[DFT (r2SCAN)] LiGePSe in R3m: CBM effective mass = 0.11 m_e
[hybrid DFT (HSE06)] Al1 In1 S4 Zn1 in No. 82: ΔE_f = -0.98 eV per atom
[LAK] MgO2 in Pa-3, -4.5% biaxial strain in the (001) plane: V/N = 8.9 A^3/atom
[r²SCAN-L] Ir1 O3 Pb2 in No. 71: V/N = 16.1 A^3/atom
[hybrid DFT (HSE06)] Cd1 Cs1 P1 in No. 187: V/N = 33.0 A^3/atom
[DFT (r2SCAN)] Lu1 O3 Y1 in No. 62, +1.5% biaxial strain parallel to (001): longest center-to-vertex distance in the Y coordination polyhedron = 2.598 Å, strain component in the direction normal to (001) = -1.225 %
[DFT (PBEsol)] Cr1 Cu1 Ga2 Rh4 in No. 123, at 5 gigapascals: V/N = 12.8 A^3/atom
[hybrid DFT (HSE06)] Ag2ScBO4 in I-4, +1.2% shear strain between [100] and [001]: calculated band gap = 2.36 eV